DFT results

Calculations on Laves phase CsBi2 in Fd-3m (r2SCAN lattice parameters and atomic positions) with LAK + Boltzmann transport with a constant mean free path (remark: the same calculation in r2SCAN missed its lab check; without dispersion, so weakly bound layers or chains may lie too far apart) yield an apparent charge-carrier density from the modulus of the mean Hall constant at 295 K of 14.1 ×10²² cm⁻³ and a Hall mobility at 295 K divided by the mean free path in nm of 0.292 cm²/Vs. Calculations on ε-TiH2 (r2SCAN lattice parameters and atomic positions) with r2SCAN + Boltzmann transport with a constant mean free path (remark: this method missed its lab check; the bands' parts of the mean Hall coefficient nearly cancel, so unequal scattering could change even its sign) yield an apparent charge-carrier density from the modulus of the mean Hall constant at 295 K of 2.29 ×10²² cm⁻³ and a Hall mobility at 295 K divided by the mean free path in nm of 1.77 cm²/Vs. With r2SCAN with spin–orbit coupling + Boltzmann transport with a constant mean free path, we obtain for Hf9Ni11 in I4/m (r2SCAN lattice parameters and atomic positions) (remark: the same calculation in r2SCAN missed its lab check) an apparent charge-carrier density from the modulus of the mean Hall constant at 295 K of 1.40 ×10²² cm⁻³ and a Hall mobility at 295 K divided by the mean free path in nm of 1.67 cm²/Vs. Calculations on SrHgSn in P63mc (r2SCAN structure) with PBEsol + Boltzmann transport with a constant mean free path (remark: the same calculation in r2SCAN missed its lab check) yield an apparent charge-carrier density from the modulus of the mean Hall constant at 295 K of 0.124 ×10²² cm⁻³ and a Hall mobility at 295 K divided by the mean free path in nm of 7.06 cm²/Vs.